r2SCAN gives an O atom (bonded to 1 Ga and 3 Zn; 3.18 Å from the defect) at interstitial H (charge +1; as a hydroxyl; nearest metals Ga at 2.3 Å, Zn at 2.6 Å, In at 2.8 Å, In at 2.9 Å and In at 3.0 Å) in amorphous InGaZnO4 (remark: such values missed their lab check; a learned potential made the glass; includes a lasting rearrangement of the glass) a ¹⁷O quadrupole coupling constant (C_Q) of -1.90 MHz and an electric field gradient asymmetry parameter of 0.27. r²SCAN ΔSCF on r²SCAN+rVV10 geometries predicts that a C atom (in a molecule with no bond to the surface; bonded to 3 H and C; one of 4 alike) of intact adsorbed Hf(NEtMe)4 on non-crystalline SiO₂ carrying 4.1 Si-CH₃ terminations per nm² of surface (areal coverage of 0.69 per square nanometer) (remark: not checked against measurements; one small patch, and a learned potential made the glass) has a C 1s CLS (ref.: C bonded to 3 H and 1 C in gaseous Hf(NMeEt)4) of -0.80 eV, an initial-state part of the C 1s shift (relative to C bonded to 3 H and C in gaseous Hf(NEtMe)4) of -0.19 eV and a final-state (screening) part of the C 1s shift (relative to C bonded to 3 H and C in gaseous Hf(NEtMe)4) of -0.61 eV.